| Formula | Space group | Functional | Remark | Mixing enthalpy with respect to P4/mmm Rb<sub>2</sub>MnF<sub>5</sub> and P4/mmm K<sub>2</sub>MnF<sub>5</sub> [meV/atom] |
|---|---|---|---|---|
| orthorhombic KRbMnF<sub>5</sub> | Pmmm | PBEsol | doubtful: the cell and its end members may not have kept one structure | 0.315 |